Computed values

ZnCdO4 (P21/c) by BLYP → formation energy -0.73 eV per atom
chalcopyrite AgAlTe2, (100)-plane biaxial strain: -1.5% by HSEsol → computed band gap 2.01 eV; vs experiment: unstrained AgAlTe2 (chalcopyrite, I-42d): band gap = 2.2 eV